First-principles data

[r²SCAN] LuPb2(100) slab [I4/mmm, #139], t_film = 7.7 Å: N(E) within ~0.2 eV of EF = 0.926 states/eV per atom
[HSEsol] Hf2NbAl(010) slab [Cmcm, #63], t_film = 9.9 Å: calculated band gap = 0.00 eV
[r²SCAN+D3(BJ)] Sc4RhCu2Ga(10-10) slab [R-3m, #166], t_film = 6.6 Å: specific surface energy = 1.91 J/m2
[sX-LDA] ZnGaAsS [R3m, #160]: calculated lowest direct bandgap = 1.538 eV